{"formula": "ScZrCu₄Ga₂", "sg": "P-6m2, hexagonal", "case": "neutral Cu vacancy (V_Cu) (next to 4 Cu, 3 Ga, 3 Sc and 1 Zr), 32 atoms per supercell, pure elements as reference", "xc": "PBEsol", "defect formation energy [eV]": 1.02}
{"formula": "Al₇P₂As₅", "sg": "Imm2, orthorhombic", "case": "neutral As vacancy (V_As) (site 3 of 3), 28 atoms per supercell, pure elements as reference", "xc": "PBEsol", "defect formation energy [eV]": 3.79}